In7As6Sb (I-4m2), neutral In vacancy (V_{In}) (site 4 of 4), 28-atom cell, from the pure elements by SevenNet-l3i5 (machine-learned potential) -> formation energy E_f 1.48 eV
Sn3GeO8 (Pmmm), neutral H interstitial, 24-atom cell, from the pure elements by SevenNet-0+D3(BJ) (machine-learned potential) -> formation energy E_f 0.09 eV
Al2S3 (Cc), neutral interstitial Cu atom (Cu_{i}), 30-atom cell, S-rich by r²SCAN -> formation energy E_f 2.16 eV
HfSSe (P3m1), neutral S self-interstitial (S_{i}), 27-atom cell, from the pure elements by optB86b-vdW (remark: doubtful: it includes the strain energy of another functional's geometry) -> formation energy E_f 1.64 eV
MoSi4C5 (P3m1), neutral C vacancy (V_{C}) (site 5 of 5), 40-atom cell, from the pure elements by r²SCAN -> formation energy E_f 0.90 eV
KPt2Se3 (R-3m), neutral Se vacancy (V_{Se}), 24-atom cell, from the pure elements by LAK (remark: doubtful: it includes the strain energy of another functional's geometry) -> formation energy E_f 2.48 eV
diamond-cubic Ge, neutral interstitial F atom (F_{i}), 32-atom cell, from the pure elements by GGA-PBEsol -> formation energy E_f -1.80 eV
Mg3H4O5 (P-3m1), neutral H vacancy (site 2 of 2), 48-atom cell, from the pure elements by PBEsol+D3 (remark: doubtful: it includes the strain energy of another functional's geometry) -> formation energy E_f 3.21 eV
B12P6As3BiSb2 (Pm), neutral B vacancy (V_{B}) (site 7 of 9), 24-atom cell, from the pure elements by r²SCAN -> formation energy E_f 0.84 eV
open-framework Si (Si24) (Cmcm), neutral Si vacancy (site 2 of 3), 60-atom cell, from the pure elements by SCC-DFTB (tight binding) -> formation energy E_f 4.55 eV
SiO2 (P1), neutral O vacancy (V_{O}) (site 3 of 8), 24-atom cell, O-rich by vdW-DF-C09 (remark: doubtful: it includes the strain energy of another functional's geometry) -> formation energy E_f 5.27 eV
Si2GeO6 (C2), neutral interstitial F atom (F_{i}), 36-atom cell, from the pure elements by GGA-PBE -> formation energy E_f 0.51 eV